{"formula": "antipolar o-Hf0.5Zr0.5O2 (100) film (Pbca, freestanding, 6 cation layers thick)", "case": "10.0 × 5.2 × 5.1 Å cell setting, Hf/Zr ordered in alternate layers, 1 excess O bound as peroxide per 27 Å² of each surface", "xc": "r²SCAN+rVV10", "remark": "not checked against measurements", "spacing between cation layers 1 and 2 (counted from the surface, mean of both faces) [Å]": 2.554, "spacing between cation layers 2 and 3 (counted from the surface, mean of both faces) [Å]": 2.691, "spacing between cation layers 3 and 4 (counted from the surface, mean of both faces) [Å]": 2.326}
{"formula": "slab model of the orthorhombic Pca21 HfO2 (111) surface (free-standing, 6 cation layers)", "case": "P along c, adsorption of 1 OH⁻ on the P+ surface and 1 H⁺ on the P− surface per 45 Å²", "xc": "r²SCAN+rVV10", "remark": "not checked against measurements", "spacing between cation layers 1 and 2 (counted from the polarization's positive face) [Å]": 2.950, "spacing between cation layers 2 and 3 (counted from the polarization's positive face) [Å]": 2.934, "spacing between cation layers 3 and 4 (counted from the polarization's positive face) [Å]": 2.938, "spacing between cation layers 4 and 5 (counted from the polarization's positive face) [Å]": 2.944, "spacing between cation layers 5 and 6 (counted from the polarization's positive face) [Å]": 2.927}
{"formula": "isolated slab with 8 metal-atom layers built from bulk P42/nmc ZrO2 in the (100) orientation", "case": "1 adsorbed NH3 per face per 37 Å² surface unit cell, indices based on a 3.6 × 3.6 × 5.2 Å unit cell", "xc": "r²SCAN+rVV10", "remark": "not checked against measurements; it may have no barrier to the lower form; only metastable", "spacing between cation layers 1 and 2 (counted from the surface, mean of both faces) [Å]": 1.429, "spacing between cation layers 2 and 3 (counted from the surface, mean of both faces) [Å]": 2.079, "spacing between cation layers 3 and 4 (counted from the surface, mean of both faces) [Å]": 1.623, "spacing between cation layers 4 and 5 (counted from the surface, mean of both faces) [Å]": 1.968}
{"formula": "free-standing wurtzite (P6_3mc) ZnO(0001) slab with 6 cation layers", "case": "2×2 surface unit cell (36 Å²) with 3 each of OH⁻ and H⁺ adsorbed on the positive and negative sides, respectively", "xc": "r²SCAN+rVV10", "remark": "not checked against measurements", "spacing between cation layers 1 and 2 (counted from the polarization's positive face) [Å]": 2.724, "spacing between cation layers 2 and 3 (counted from the polarization's positive face) [Å]": 2.643, "spacing between cation layers 3 and 4 (counted from the polarization's positive face) [Å]": 2.642, "spacing between cation layers 4 and 5 (counted from the polarization's positive face) [Å]": 2.642, "spacing between cation layers 5 and 6 (counted from the polarization's positive face) [Å]": 2.646}
{"formula": "a free-standing (10-11) film of 6 cation layers cut from hexagonal (P-3m1) La2O3", "case": "indexed on a 3.9 × 3.9 × 6.1 Å cell, 2×1 cell, with 3 H2O taken up on each face per 55 Å² cell", "xc": "r²SCAN+rVV10", "remark": "not checked against measurements", "spacing between cation layers 1 and 2 (counted from the surface, mean of both faces) [Å]": 3.080, "spacing between cation layers 2 and 3 (counted from the surface, mean of both faces) [Å]": 2.910, "spacing between cation layers 3 and 4 (counted from the surface, mean of both faces) [Å]": 3.001}
{"formula": "a free-standing (010) film of 9 cation layers cut from θ (C2/m) Al2O3", "case": "indexed on a 11.8 × 2.9 × 5.6 Å cell, bare", "xc": "r²SCAN+rVV10", "remark": "not checked against measurements", "spacing between cation layers 1 and 2 (counted from the surface, mean of both faces) [Å]": 1.653}